Computed values

* copper antimonide Cu5Sb [No. 12]: HSE06 (remark: doubtful: it includes the strain energy of another functional's geometry) formation energy 0.01 eV/atom
* magnesium lead tin sulfide MgPbSnS3 [No. 156], neutral Pb vacancy defect, 24-atom cell: r2SCAN calculated widest gap near the Fermi level 0.579 eV, calculated gap between filled and empty levels 0.579 eV
* CrIrNi [P21/m], (010) surface, 10.4 Å film: LDA (remark: doubtful: it includes the strain energy of another functional's geometry) surface energy 2.90 J/m2
* scheelite-type barium tungsten oxide, Ti dopant on a W site, 1 in 8: PBEsol calculated widest gap near the Fermi level 4.223 eV, calculated gap between filled and empty levels 0.000 eV
* Mg6Si2N [Fm-3m], (111) surface, 19.5 Å film: BEEF-vdW surface energy 0.81 J/m2
* Au2SrSiTe3Se [No. 1]: SG4 volume 28.8 Å³/atom
* barium ruthenium iridium germanide BaRuIrGe2 [No. 119], neutral Ge vacancy defect, 25-atom cell, from the pure elements: r2SCAN formation energy 3.85 eV
* sodium tetrachlorogallate [No. 19], K dopant on a Na site, 1 in 4: PET-OMat-S (machine-learned potential) substitution energy -0.55 eV